{"compound": "trigonal zinc selenide (ZnSe)", "space_group": "No. 156", "system": "+3% biaxial strain in the (0001) plane, other dimensions held", "lab value": "unstrained ZnSe (zincblende, F-43m): static permittivity = 9.2", "method": "DFT-PBEsol", "remark": "doubtful", "static dielectric constant κ": 11.1}
{"compound": "Nb2MoO8", "space_group": "P1", "system": "+2.4% biaxial strain in the (001) plane", "method": "hybrid DFT (HSE06)", "calculated direct band gap [eV]": 4.034}
{"compound": "Cs2SnSe3", "space_group": "Cmcm", "method": "DFT-PBEsol", "remark": "without LO-TO splitting", "highest phonon wavenumber at q = 0 (without LO–TO splitting) [cm^-1]": 244}
{"compound": "ScZrCu2", "space_group": "P4mm", "method": "MACE-MPA-0 (machine-learned potential)", "Voigt–Reuss–Hill shear modulus [GPa]": 40.48, "polycrystalline Young's modulus (Hill) [GPa]": 105.9, "single-crystal elastic constant C11 [GPa]": 132.8, "single-crystal elastic constant C12 [GPa]": 71.46, "single-crystal elastic constant C13 [GPa]": 78.46, "single-crystal elastic constant C33 [GPa]": 109.1}
{"compound": "trigonal Sn₂Ca", "space_group": "No. 164", "system": "+4.5% uniaxial strain along [11-20]", "method": "hybrid DFT (HSE06)", "volume [Å³/atom]": 30.8}
{"compound": "La2Co4B2SiGe", "space_group": "Amm2", "method": "hybrid DFT (HSE06)", "calculated band-gap energy [eV]": 0.00}
{"compound": "orthorhombic SnHfO₄", "space_group": "No. 65", "system": "+1% biaxial strain in the (001) plane, other dimensions held", "method": "DFT (r2SCAN)", "avg. NN distance rNN [Å]": 2.083, "min. O–1NN distance [Å]": 2.079, "largest O–ligand distance in the first coordination shell [Å]": 2.103}
{"compound": "cubic tin(IV) bromide (SnBr₄)", "space_group": "No. 215", "system": "on the lattice of SnCl4", "method": "DFT (LDA)", "calculated band-gap energy [eV]": 1.57}
{"compound": "tetragonal LiKSe", "space_group": "No. 129", "method": "DFT (LDA)", "E_form [eV/atom]": -1.28}
{"compound": "rhombohedral PtRu₃Gd₂", "space_group": "No. 166", "method": "DFT-PBEsol", "density of states within about 0.2 eV of the Fermi energy [states/eV per atom]": 0.742, "spin polarisation of the electronic states near the Fermi level [%]": -2.74, "Voigt–Reuss–Hill shear modulus [GPa]": 59.39, "polycrystalline Young's modulus (Hill) [GPa]": 160.7, "single-crystal elastic constant C11 [GPa]": 266.0, "single-crystal elastic constant C12 [GPa]": 176.9}
{"compound": "YNiGe2", "space_group": "R-3m", "method": "hybrid DFT (HSE06)", "lowest zone-centre optic mode frequency (negative when imaginary) [cm^-1]": 141.4}
{"compound": "tetragonal BiScSe", "space_group": "No. 139", "method": "DFT-PBEsol", "single-crystal elastic constant C44 [GPa]": 14.09, "Hill-averaged Poisson ratio": 0.325, "polycrystalline longitudinal sound velocity [km s⁻¹]": 3.704, "S-wave velocity of the polycrystalline material [km s⁻¹]": 1.887, "Debye temperature from elastic wave velocities [K]": 217.5}